Simulation summary

With PET-OMAD-S (machine-learned potential), we obtain for hexagonal BaCaSi$_4$ (No. 191) (superlattice, 2/2 stacking) a shear modulus (Hill average) of 12.36 GPa, a Young's modulus (Hill average) of 34.49 GPa, an elastic constant C11 of 76.21 GPa, an elastic constant C12 of 75.51 GPa, an elastic constant C13 of 26.46 GPa and an elastic constant C33 of 91.50 GPa.